r2SCAN+rVV10 with HSE06 band edges predicts that Cr(110) on Ta2O5(110) (B-type pentoxide structure) has an electron barrier of 0.71 eV.

r2SCAN+rVV10 with HSE06 band edges predicts that Sb2Se3(100) [Pnma]/CaB2O4(001) [Pbcn] has a valence offset (film less substrate) of 1.95 eV and a conduction offset (film less substrate) of -3.93 eV.